First-principles data

WMo2C3 (Cm)
functional: PET-MAD-S 1.6 (machine-learned potential)
remark: without LO-TO splitting
maximum zone-center phonon frequency (no LO-TO splitting): 606 1/cm

CsRbSrSe2O8 (R3m)
functional: AM05
remark: doubtful: it includes the strain energy of another functional's geometry
energy relative to the composition-weighted average of Rb2SrSe2O8 and Cs2SrSe2O8 in their R-3m forms: 2.538 meV atom⁻¹

Y3CuNi2 (P4/mmm)
functional: BEEF-vdW
volume per atom: 20.2 Å3/atom

2H-WS2 (P63/mmc), -4.5% uniaxial strain along [1-100], other dimensions held
functional: HSE06+D3(BJ)
calculated energy gap: 1.59 eV
experimental value: unstrained WS2 (2H, P63/mmc): band gap = 1.4 eV (bulk, indirect)